Q: What does r²SCAN+rVV10 give for initially clean Cu2O(111) with 7.3 adsorbed HBr molecules per nm² (1.24 nm² surface cell) (remark: a rebuilt layer, which a real surface needn't reach; from a provisional projection)?
A: The pre-modification mean ICOHP of the back bonds to Cu that survive, at surface O that becomes bonded to 1 added H is -3.04 eV and the ⟨ICOHP⟩ of intact O–Cu backbonds, after modification, surface O with 1 added H is -2.29 eV.